Simulation summary

When Cs2Pt(CN)4 in Imma is calculated with r2SCAN, the hole effective mass along a is 0.58 mₑ.
When C8H7Br2NO in P21/c is calculated with r²SCAN+rVV10, the hole mass along an axis tilted 17° from [101] is 1.4 mₑ, the hole mass along an axis tilted 21° from [10−1] is 3.2 mₑ and the hole eff. mass (b direction) is 6.2 mₑ.
When Mg2AsI in R-3m is calculated with r²SCAN+rVV10, the valence-band hole effective mass within the ab plane is 0.46 mₑ and the hole effective mass along c is 16 mₑ.
When Ra4PbO5 in I4 is calculated with r2SCAN, the valence-band hole effective mass within the ab plane is 9.8 mₑ and the hole effective mass along c is 1.2 mₑ.
When Ag1 Cl4 Cs1 in No. 15 is calculated with r²SCAN+rVV10, the hole eff. mass (b direction) is 3.3 mₑ, the hole effective mass mh* at 19° from [001] is 8.0 mₑ and the hole eff. mass (19° from bc-plane normal) is 15 mₑ.
When La1 O3 Sb1 in No. 160 is calculated with r2SCAN, the valence-band hole effective mass within the ab plane is 4.3 mₑ and the hole effective mass along c is 6.8 mₑ.
When C11H12ClN3O in P-1 is calculated with r²SCAN+rVV10, the hole mass along an axis tilted 4° from [01−1] is 4.5 mₑ and the hole eff. mass (5° from bc-plane normal) is 33 mₑ.
When Ca4 Fe3 Mn1 O10 in No. 14 is calculated with r²SCAN+U, the hole effective mass along a is 4.4 mₑ and the hole eff. mass (b direction) is 4.7 mₑ.
When Ba9 La2 S12 in No. 12 is calculated with r²SCAN+rVV10, the hole eff. mass (3° from bc-plane normal) is 3.3 mₑ, the hole eff. mass (b direction) is 3.6 mₑ and the hole effective mass mh* at 3° from [001] is 5.7 mₑ.
We ran r2SCAN on SrTiO3 in R-3c and found that its valence-band hole effective mass within the ab plane is 2.0 mₑ and its hole effective mass along c is 2.0 mₑ.
When Cs1 Ga2 H3 O10 P2 in No. 14 is calculated with r2SCAN, the hole effective mass mh* at 19° from [001] is 3.0 mₑ, the hole eff. mass (19° from bc-plane normal) is 6.7 mₑ and the hole eff. mass (b direction) is 12 mₑ.
We ran r2SCAN on Ag2 Ba1 S2 in No. 164 and found that its valence-band hole effective mass within the ab plane is 0.74 mₑ and its hole effective mass along c is 1.3 mₑ.
When Cr1 O5 P1 in No. 2 is calculated with r²SCAN+U, the hole mass along an axis tilted 5° from [1−10] is 5.0 mₑ and the hole mass along an axis tilted 7° from [110] is 7.5 mₑ.
We ran r2SCAN on Ca5 O6 Sr1 in No. 12 and found that its hole effective mass mh* at 35° from [001] is 1.3 mₑ, its hole eff. mass (35° from bc-plane normal) is 1.5 mₑ and its hole eff. mass (b direction) is 1.5 mₑ.
We ran r²SCAN+rVV10 on CH₆GeI₃N₃ in No. 14 and found that its hole eff. mass (b direction) is 1.9 mₑ, its hole effective mass at 11° from the a axis is 1.9 mₑ and its hole effective mass at 11 degrees from the direction perpendicular to the ab plane is 3.9 mₑ.
We ran r²SCAN+rVV10 on C₁₂H₁₂N₂O₅ in No. 2 and found that its hole eff. mass (21° from bc-plane normal) is 5.5 mₑ, its hole effective mass at 20° from the b axis is 15 mₑ and its hole effective mass at 6 degrees from the direction perpendicular to the ab plane is 49 mₑ.
When Cl6 In2 Li1 Tm1 in No. 14 is calculated with r²SCAN+rVV10, the effective mass of holes along c* is 0.89 mₑ, the hole effective mass along a is 3.2 mₑ and the hole eff. mass (b direction) is 4.7 mₑ.
We ran r²SCAN+rVV10 on At1 O1 Tl3 in No. 194 and found that its valence-band hole effective mass within the ab plane is 0.33 mₑ and its hole effective mass along c is 0.64 mₑ.
When Po3 Ra2 in No. 2 is calculated with r²SCAN+rVV10, the hole mass along an axis tilted 24° from [1−11] is 0.44 mₑ, the hole effective mass at 20° from the b axis is 0.67 mₑ and the hole mass along an axis tilted 17° from [1−1−1] is 0.85 mₑ.
We ran r²SCAN+U on Fe2AlO2(BO3) in Pbam and found that its hole effective mass along c is 1.6 mₑ.
We ran r²SCAN+rVV10 on YCuMgTe3 in P21/m and found that its hole eff. mass (b direction) is 0.15 mₑ, its hole effective mass along a is 1.6 mₑ and its effective mass of holes along c* is 2.3 mₑ.
When C₈H₁₈O₁₂U in No. 2 is calculated with r²SCAN+rVV10, the hole effective mass mh* at 7° from [001] is 12 mₑ and the hole mass along an axis tilted 22° from [111] is 34 mₑ.
When NbVO4 in Cmm2 is calculated with r²SCAN+U, the hole effective mass along a is 1.9 mₑ, the hole effective mass along c is 4.5 mₑ and the hole eff. mass (b direction) is 5.1 mₑ.
We ran r2SCAN on Ag1 Cu1 F6 Na2 in No. 14 and found that its hole eff. mass (b direction) is 1.2 mₑ, its hole effective mass along a is 2.1 mₑ and its effective mass of holes along c* is 50 mₑ.